r²SCAN+rVV10 predicts that C4H8N2OS (P2_1/c) has a bulk over shear modulus of 3.29, a longitudinal sound speed of 3.64 km/s, a transverse sound speed of 1.69 km/s, a mean sound speed of 1.90 km/s, a Debye temperature of 268 K and a minimum lattice thermal conductivity of 0.87 W/(m K).